Calculated properties

InGaZnO₄ (amorphous), O atom (bonded to 3 In and 1 Zn; 2.53 Å from the defect) at an O vacancy holding one H (charge -1; as H on metal; the missing O was bonded to 3 In and 1 Zn; nearest metals Zn at 1.7 Å, In at 2.0 Å, In at 2.3 Å, In at 2.3 Å and Zn at 3.0 Å)
functional: DFT-r2SCAN
remark: not checked against measurements; a learned potential made the glass; it may ionize in a larger cell; metals trap two of the electrons, and in HSE06 such forms are almost never as stable as charge +1; without the cell's charged background, about 0.2 eV higher per unit of positive charge; with the core hole its sign may differ
initial-state O 1s binding energy relative to the average for oxygen in the defect-free film: 0.14 eV
initial-state O 1s core-level binding energy shift relative to the same atom in the defect-free structure: 0.05 eV

amorphous multicomponent oxide with In, Ga and Zn cations in a mole ratio of 1:2:1, O atom (bonded to 2 In and 2 Ga; 3.45 Å from the defect) at an O vacancy holding one H (charge -1; as H on metal; the missing O was bonded to 1 In, 2 Ga and 1 Zn; nearest metals Ga at 1.8 Å, In at 2.0 Å, In at 2.2 Å, Zn at 2.5 Å and In at 3.2 Å)
functional: DFT-r2SCAN
remark: not checked against measurements; a learned potential made the glass; the structure isn't a minimum in HSE06; metals trap two of the electrons, and in HSE06 such forms are almost never as stable as charge +1; without the cell's charged background, about 0.2 eV higher per unit of positive charge; with the core hole its sign may differ
initial-state O 1s binding energy relative to the average for oxygen in the defect-free film: -0.03 eV
initial-state O 1s core-level binding energy shift relative to the same atom in the defect-free structure: -0.03 eV

amorphous multicomponent oxide with In, Ga and Zn cations in a mole ratio of 4:2:3, O atom (bonded to 3 In and 1 Zn; 2.85 Å from the defect) at interstitial H (charge +1; as a hydroxyl; nearest metals Zn at 2.3 Å, Zn at 2.4 Å, In at 2.7 Å, In at 2.8 Å and Ga at 2.9 Å)
functional: DFT-r2SCAN
remark: not checked against measurements; a learned potential made the glass; the structure isn't a minimum in HSE06; includes a lasting rearrangement of the glass; without the cell's charged background, about 0.2 eV higher per unit of positive charge; with the core hole its sign may differ
initial-state O 1s binding energy relative to the average for oxygen in the defect-free film: 0.04 eV
initial-state O 1s core-level binding energy shift relative to the same atom in the defect-free structure: 0.38 eV

amorphous multicomponent oxide with In, Ga and Zn cations in a mole ratio of 1:3:2, O atom (bonded to 2 Ga and 1 Zn; 2.33 Å from the defect) at interstitial H (charge -1; as H on metal; nearest metals Ga at 1.5 Å, Zn at 2.6 Å, Ga at 3.0 Å, Ga at 3.0 Å and Ga at 3.1 Å)
functional: DFT-r2SCAN
remark: not checked against measurements; a learned potential made the glass; usually not the lowest form at this charge; without the cell's charged background, about 0.2 eV higher per unit of positive charge; with the core hole its sign may differ
initial-state O 1s binding energy relative to the average for oxygen in the defect-free film: -0.22 eV
initial-state O 1s core-level binding energy shift relative to the same atom in the defect-free structure: -0.44 eV